{"compound": "Mo(OH)(ads) on the mixed Mo–Si termination of tetragonal MoSi2(110)", "method": "rev-vdW-DF2", "remark": "this method missed its lab check", "formation energy relative to Mo(s), H2O(g) and H2(g) [eV]": 0.41}
{"compound": "SiO2(101) (α-cristobalite, single SiOH: 4.9 nm⁻²)", "system": "surface O atom (bonded to Si, and to Zr of the adsorbate; 0.3 Å below the adsorbate-free surface's top heavy atom) beside reacted Zr(NMe2)4 (turned into C8H26N4Zr (with H2 from the slab, on O)), at a coverage of 0.61/nm²", "method": "r2SCAN+rVV10", "remark": "other products may be lower", "bond distance R(O–Si) [Å]": 1.60, "O(surface)-Zr(adsorbate) bond distance [Å]": 2.03}
{"compound": "bare W(110)", "system": "reaction Si(nPr)Cl3 → SiC3H7Cl* + Cl* + Cl* (in which further bonds part too; Si(nPr)Cl3 = trichloro(propyl)silane), 1.13 nm² cell, gas at 10 Pa", "method": "transition-state theory on r2SCAN+rVV10", "remark": "this method missed its lab check on sticking probabilities; a lower path may exist", "log10 of the forward prefactor in s⁻¹ at 250 °C, with the adsorbed state as the initial state": 12.6, "log10 of the forward rate constant from the adsorbed state (s⁻¹) at 250 °C": 9.0}
{"compound": "4H-SiC", "space_group": "P63mc, no. 186", "system": "Y substitutional on Si (YSi), 4H phase, silicon k position, q = -1, orientation-averaged, no scattering by free electrons or holes", "method": "r2SCAN + T-matrix and Boltzmann transport", "remark": "this method missed its lab check on dopants that give free carriers; the defect's scattering is probably a little low; rough, as it's largely extrapolated to long waves", "lattice thermal conductivity κL (300 K, 1e21 defects/cm³) [W/m·K]": 55.6}
{"compound": "reactant complex of the gas-phase abstraction Ir(MeCp)(chd) + H → Ir(cyclo[C(CH2)CHCHCHCH])(chd) + H2", "system": "doublet; chd: 1,3-cyclohexadiene", "method": "r2SCAN-D4//ωB97X-D3(BJ)", "remark": "not checked against measurements", "enthalpy minus the summed enthalpies of the isolated reactants, all at 298 K [kJ mol⁻¹]": 2.3}
{"compound": "the reaction C2H5* → CH3CH* + H* on Al-terminated RuAl(100)", "method": "RPBE//rev-vdW-DF2", "remark": "not checked against measurements", "reaction energy relative to isolated adsorbed species, without coadsorbate interactions [eV]": 0.85}
{"compound": "Ti at the Σ13 (31-40)[0001] STGB in hcp Ru", "system": "one impurity atom per 0.83 nm²", "method": "r²SCAN", "remark": "only its sign was checked against measurements; the host has moments that may be an artifact", "Rice-Wang embrittlement energy per solute atom, signed negative for embrittlers and positive for cohesion enhancers, solute not redistributed after cleavage [eV]": 0.17, "ΔW_sep (solute at its as-cleaved surface site) [J m⁻²]": 0.03}
{"compound": "low-density amorphous InGaZnO4 (4.75 g/cm³)", "system": "O atom (bonded to 2 Ga and 1 Zn; 2.89 Å from the defect) at an O vacancy holding one H (charge -1; as H on metal; the missing O was bonded to 1 In, 2 Ga and 1 Zn; nearest metals Ga at 1.9 Å, Ga at 2.2 Å, In at 2.3 Å, Ga at 2.9 Å and Zn at 3.0 Å)", "method": "LAK on r2SCAN geometries", "remark": "such values missed their lab check; a learned potential made the glass; metals trap two of the electrons, and in HSE06 such forms are almost never as stable as charge +1", "C_Q(¹⁷O) [MHz]": 4.45}